{"compound": "an O vacancy with added F near the interface of amorphous HfO2 on amorphous In3GaZn2O8", "system": "0.5 Å into the amorphous In3GaZn2O8 from interface 2", "method": "r2SCAN", "remark": "one site in one model; the defect moves or rebonds away from this site; a lower structure may be missing; not checked against measurements", "binding energy (positive if bound) relative to interstitial F 5.4 Å into the amorphous In3GaZn2O8 (Fermi level at the VBM of amorphous In3GaZn2O8) [eV]": 1.34}